Calculated properties

We ran rev-vdW-DF2 on RhCl adsorbed on Rh(111) precovered with 6.0 Cl per nm² (1.01 nm² cell) (remark: an adsorbed state may be short-lived) and found that its shortest bond from adsorbate Rh to surface Rh is 2.40 Å and its Rh-Cl bond length within the adsorbate is 2.21 Å.